formula & space group & system & functional & remark & result & measured \\
\hline
SrRhCoSi2 & I-4m2, No. 119 & (100)-oriented surface, t_film = 8.0 Å & HSE06 & doubtful: it includes the strain energy of another functional's geometry & E_surf 1.55 J/m^2 & - \\
HfZrSSe3 & P-3m1 & neutral S interstitial, 48-atom cell, from the pure elements & HSE06+D3(BJ) & doubtful: it includes the strain energy of another functional's geometry & defect formation energy 0.58 eV & - \\
Cr2Ag2SbS6 & C2/m, No. 12 & (010)-oriented surface, t_film = 10.7 Å & HISS & - & calculated Eg 0.98 eV & - \\
Hf2Ge & I4/mcm, No. 140 & rhenium replacing hafnium, 1-in-16 replacement & PET-OMat-S (machine-learned potential) & - & energy of substitution 1.56 eV & - \\
CaTlI3 & - & Cd substituting for Tl in a sheet, 1 in 6 & PBEsol & - & total spin magnetic moment of the cell 1 μ_B; largest on-site spin moment 0.393 μ_B & - \\
VCo3 & - & (0001) thin film, about 14 Å thick, with ruthenium in place of the outermost cobalt & HSE06 & - & calculated Eg 0.00 eV & - \\
ZrNb2VN4 & Pmm2, No. 25 & - & HSE06 & - & formation enthalpy -1.28 eV per atom & - \\
ordered Hf0.6Zr0.2Ti0.2Se2 & - & 2D sheet & optPBE-vdW & - & valence band maximum below the vacuum level 5.70 eV & - \\
ordered Mg0.5Cd0.5S & Cm, No. 8 & - & PBEsol & - & formation enthalpy -1.03 eV per atom & - \\
Ta4WC5 & C2/m & - & vdW-DF3-opt2 & doubtful: it includes the strain energy of another functional's geometry & formation enthalpy -0.52 eV per atom & - \\
fcc Co & - & (111)-oriented surface, t_film = 14.0 Å & TM & - & work function φ 5.18 eV & Co (fcc, Fm-3m): work function 5 eV \\
Cs2ZnF5 & P4/mmm, No. 123 & neutral fluorine vacancy (5-fold site), 32 atoms/cell & HSE06 & - & density of states N(E) averaged over approximately EF ± 0.4 eV 0.379 states/eV per atom & - \\